We ran our DFT code (PBE) on Ga₃InP₃As/Ga₃InAs₄ (cation first, ε = −1.2% in Ga₃InAs₄) (remark: positive if it keeps its carrier in the second material) and found that its valence band offset is 0.268 eV and its conduction band offset is 0.388 eV.
When dipotassium tetrafluorozincate [I4/mmm] is calculated with r2SCAN+rVV10, the formation energy is -2.91 eV per atom.
We ran PBE on the LaIr(311) surface [Fm3̄m] and found that its work function is 2.49 eV.
When the O-bridged dimer NC-Si-O-Si-Br (ε = +0.5%) is calculated with PBE, the strain and crowding energy is 0.61 eV per dimer and the ionisation energy is 7.03 eV.
We ran our DFT code (r2SCAN) on (P, O)-codoped MoS₂ (10^19.3 and 10^16.6 cm⁻³, respectively) grown at 1100 °C with anion share 0.55 under a hydrogen partial pressure of 10^−4 bar and post-annealed at 600 °C (remark: hydrogen from H2 or its compound with the anion, whichever gives it the lower chemical potential; an upper limit) and found that its log10 of the compensating charge per cm³ is 12.
When the Os₂Be(110) surface [I4/mcm] is calculated with PBE, the surface energy is 3.19 J/m².
When In2O3: In2O3 with 1 Ga, 1 Sn and 1 H added, and 2 In and 1 O removed, in charge state +2, structure c10f62 is calculated with r²SCAN, the energy from the start is -1.20 eV.
When the ThRu₃B₂(112̄1) surface [P6/mmm] is calculated with PBE, the surface energy is 1.97 J/m².
When K₂MgTe₂ [Ibam] is calculated with r2SCAN+rVV10, the formation energy is -1.23 eV per atom.
When the (001) surface of Li4SnS4 [I222] is calculated with HSE06, with the vacuum from r2SCAN+rVV10, the ionisation energy by HSE06 is 5.08 eV and the electron affinity by HSE06 is 2.39 eV.
When Zr₂Tl₂N [P3̄m1] is calculated with r2SCAN+rVV10, the magnetic moment is 0.00 μB per atom.
When MoS2, doped with 10^20.2 cm⁻³ Ta, grown at 1100 °C with anion share 0 is calculated with VASP (PBEsol with hybrid band edges), the log10 of the holes per cm³ is 19.10 and the supersaturation is -0.464 eV.
We ran r²SCAN on Hf₅Sn₂N₄ [P3̄m1] and found that its volume is 14.6 Å³ per atom.
We ran DD-r2SCANH with spin-orbit coupling on sodium hexafluoroniobate(V) [R3̄] and found that its excess of the least direct gap over the band gap by DD-r2SCANH is 0.00 eV.
We ran r2SCAN+rVV10 on BaCoN [Cmcm] and found that its formation energy is -0.55 eV per atom.
We ran r²SCAN on Sr3InRhO6 [R-3c] and found that its magnetic moment is 0.00 μB per atom.
We ran PBEsol on ThRuZn [Pnma] and found that its formation energy is -0.43 eV per atom.
When Li₂AuGa₃ [P3m1] is calculated with r²SCAN, the formation energy is -0.37 eV per atom.
We ran r²SCAN on strained H/Si₃/Br (ε = −1.5%, sheet hole density p_s = 8×10¹² cm⁻²) and found that its Stark shift of the gap is -60 meV.
When Be₇Te₅Se₂ [P2₁] is calculated with DD-r2SCANH with spin-orbit coupling, the excess of the least direct gap over the band gap by DD-r2SCANH is 0.14 eV.
When the SrRh₂B₂(110) surface [Fddd] is calculated with r²SCAN, the surface energy is 1.40 J/m².
When the LaPd₂In(101̄2) surface [P6₃/mmc] is calculated with r²SCAN, the work function is 3.50 eV.
When NdRh₄B₄ [P4₂/nmc] is calculated with r²SCAN (remark: 4f moments left out), the magnetic moment is 0.00 μB per atom.
When Rh/Ru(0001) at −0.5% strain, 180 °C is calculated with RPBE, the d-band centre is -1.88 eV, the lowest exchange energy with the second layer is 0.41 eV and the CO adsorption energy is -1.51 eV.
We ran VASP (PBEsol with hybrid band edges) on Ge, doped with 10^19 cm⁻³ Al, grown at 800 °C and found that its log10 of the holes per cm³ is 19.00, its acceptor level is 0.00694 eV, its log10 of the solubility per cm³ is 20.35 and its supersaturation is -0.649 eV.
We ran r2SCAN+rVV10 on the RuAsTe(100) surface [P2₁/c] and found that its ionization energy is 5.24 eV.
We ran RPBE on the HoNi₂Si₂(103) surface [I4/mmm] and found that its adsorption energy of H by RPBE is -0.26 eV.
When CaYGeBr [P3m1] is calculated with r²SCAN, the volume is 29.4 Å³ per atom.
We ran PBE on RbKSi2H6 [R-3m] and found that its density is 1.53 g/cm³, its energy above competing phases is 17 meV/atom and its cohesive energy is 2.56 eV/atom.
We ran r²SCAN on RbPbBiF₆ [I4mm] and found that its calculated least direct gap is 4.31 eV.
We ran r²SCAN on W₃Si₄ [I4/mmm] and found that its calculated band gap is 0.00 eV.
When BiIO₆ [P312] is calculated with r2SCAN+rVV10, the formation energy is -0.37 eV per atom.